{"compound": "bilayer of GaSe-type In2SeTe (Se-In-In-Te from the bottom) in AbbA BaaB stacking", "system": "stacking listed bottom to top, anions in uppercase", "method": "optB86b-vdW", "remark": "not checked against measurements; sensitive to the choice of valence shells", "interlayer spacing between the facing atomic planes [Å]": 3.179}
{"compound": "a bilayer of GaSe-type GaInSe2 (Se-In-Ga-Se from the bottom) on SnSe2 in AbC AccA stacking", "system": "sites lettered from the bottom, anions in capitals, strained to a common lattice", "method": "r²SCAN+rVV10", "remark": "not checked against measurements", "interlayer spacing between the facing atomic planes [Å]": 3.165, "electrostatic potential step (vacuum above minus below) [mV]": 332.5, "interlayer shear mode of rigid layers [cm-1]": 13.8, "interlayer breathing mode of rigid layers [cm-1]": 25.1, "electron transfer from the lower layer to the upper [×10¹² cm⁻²]": -1.80}